## ZrMoW4 in #216
PBEsol results
Drude ħω_p (rms average over x, y and z): 3.426 eV
orientationally averaged ρλ figure of merit: 11.33 10⁻¹⁶ Ω m²
VRH Poisson's ratio: 0.360
polycrystalline longitudinal sound velocity: 4.884 km s⁻¹
shear sound speed (polycrystalline): 2.285 km s⁻¹
elastic Debye temperature θD: 296.3 K

## YScAl4 in #216
PBEsol results
Drude ħω_p (rms average over x, y and z): 3.651 eV
orientationally averaged ρλ figure of merit: 15.82 10⁻¹⁶ Ω m²
VRH Poisson's ratio: 0.205
polycrystalline longitudinal sound velocity: 7.000 km s⁻¹
shear sound speed (polycrystalline): 4.263 km s⁻¹
elastic Debye temperature θD: 527.0 K

## Y3Ir2Zn in #123
PBEsol results
remark: doubtful: the k-mesh, or the interpolation on it, may be too coarse
Drude ħω_p (rms average over x, y and z): 4.771 eV
free-carrier plasma energy in the ab plane: 5.316 eV
intraband plasma energy for polarisation parallel to the c axis: 3.430 eV

## Mo5W in P4/mmm
PBEsol results
Drude ħω_p (rms average over x, y and z): 8.227 eV
free-carrier plasma energy in the ab plane: 8.318 eV
intraband plasma energy for polarisation parallel to the c axis: 8.041 eV
orientationally averaged ρλ figure of merit: 6.445 10⁻¹⁶ Ω m²
basal-plane resistivity scaling figure of merit (ρ0λ): 6.378 10⁻¹⁶ Ω m²
bulk resistivity × MFP, c direction: 6.584 10⁻¹⁶ Ω m²

## TiPtAl2 in #123
PBEsol results
remark: doubtful
Drude ħω_p (rms average over x, y and z): 3.452 eV
free-carrier plasma energy in the ab plane: 3.134 eV

## ScNb2Al in #123
r2SCAN results
Drude ħω_p (rms average over x, y and z): 3.525 eV
free-carrier plasma energy in the ab plane: 3.400 eV
intraband plasma energy for polarisation parallel to the c axis: 3.763 eV
orientationally averaged ρλ figure of merit: 16.59 10⁻¹⁶ Ω m²
basal-plane resistivity scaling figure of merit (ρ0λ): 17.55 10⁻¹⁶ Ω m²
bulk resistivity × MFP, c direction: 14.94 10⁻¹⁶ Ω m²

## Au2PdInSb in #156
PBEsol results
Drude ħω_p (rms average over x, y and z): 5.779 eV
free-carrier plasma energy in the ab plane: 6.189 eV
intraband plasma energy for polarisation parallel to the c axis: 4.856 eV
orientationally averaged ρλ figure of merit: 12.58 10⁻¹⁶ Ω m²
basal-plane resistivity scaling figure of merit (ρ0λ): 11.51 10⁻¹⁶ Ω m²
bulk resistivity × MFP, c direction: 15.45 10⁻¹⁶ Ω m²

## CuSbSn in #129
PBEsol results
Drude ħω_p (rms average over x, y and z): 6.039 eV
free-carrier plasma energy in the ab plane: 6.232 eV
intraband plasma energy for polarisation parallel to the c axis: 5.635 eV
orientationally averaged ρλ figure of merit: 13.42 10⁻¹⁶ Ω m²
basal-plane resistivity scaling figure of merit (ρ0λ): 12.83 10⁻¹⁶ Ω m²
bulk resistivity × MFP, c direction: 14.78 10⁻¹⁶ Ω m²

## Ba2NiAgAs2 in #187
PBEsol results
remark: doubtful
Drude ħω_p (rms average over x, y and z): 3.019 eV
intraband plasma energy for polarisation parallel to the c axis: 0.313 eV

## SrCu4Ag in F-43m
PBEsol results
Drude ħω_p (rms average over x, y and z): 4.426 eV
orientationally averaged ρλ figure of merit: 14.49 10⁻¹⁶ Ω m²
VRH Poisson's ratio: 0.363
polycrystalline longitudinal sound velocity: 4.024 km s⁻¹
shear sound speed (polycrystalline): 1.864 km s⁻¹
elastic Debye temperature θD: 250.5 K